Computed values

crystal  space group  case  theory  remark  result
Y8ON  C2, No. 5  (010)-plane biaxial strain: -1.5%  vdW-DF2  -  calculated energy band gap 0.0 eV
Ga4Al3As7  R3, No. 146  under 4 GPa  PBEsol  -  mean atomic volume 22 Å3/atom
V4C2SnGe  P-6m2, No. 187  -  MACE-MPA-0 (machine-learned potential)  -  bulk modulus B 161 GPa
MgMoN2  P63/mmc, No. 194  +1.5% [11-20]/[0001] shear strain  HSE06  -  ⟨dNN⟩ 2.103 angstrom; min. Mo–1NN distance 2.096 angstrom; longest Mo–X distance (X = first-shell neighbor) 2.109 angstrom
Mg6Si2NF  Fm-3m, No. 225  (111)-plane biaxial strain: +1.6%  PBEsol  -  energy relative to the unstrained structure 3.571 meV atom⁻¹; half-trace of the in-plane stress tensor (compression negative) 2.245 GPa
CoRuCuAl2  P4mm  +5.4% shear strain between [001] and [100]  r2SCAN  -  D(E) averaged from about 0.2 eV below to about 0.2 eV above EF 0.658 states/eV per atom; energy relative to the unstrained structure 15.31 meV atom⁻¹; shear component of the stress tensor 7.363 GPa
Zr8Cu2AsP  P4/m, No. 83  under 20 GPa  r2SCAN  -  calculated energy band gap 0.0 eV
Pb3SnTe4  C2/m, No. 12  (001)-plane biaxial strain: +1%  PBEsol  -  conduction-band effective mass 0.12 m₀
BaCuZn2  R3m, No. 160  -  MS1  -  mean atomic volume 24 Å3/atom
Hf3FeRh2  P4/mmm, No. 123  (001)-plane biaxial strain: +2.4%  HSE06  -  calculated energy band gap 0.0 eV
Li8SnPbO8  Amm2  on the lattice of Li8SnGeO8  evGW0@PBEsol  -  calculated energy band gap 4.3 eV
In5Ga2AlN8  P3m1  +3.38% shear strain between [1-100] and [11-20]  MS1  -  calculated lowest direct bandgap 0.297 eV
TaCoRu  P63/mmc  -  HISS  -  frequency of the lowest Γ-point optical mode (negative values denote imaginary frequencies) 101.0 cm-1
BeMnS2  I-42d  at 3 GPa  WC  doubtful  conduction-band effective mass 2.49 m₀
Ti6PdIn  Pm-3  at 1.5 GPa  HSE06  -  calculated energy band gap 0.0 eV
Ba2LaBiO6  R-3, No. 148  -  HSE06  -  mean atomic volume 17 Å3/atom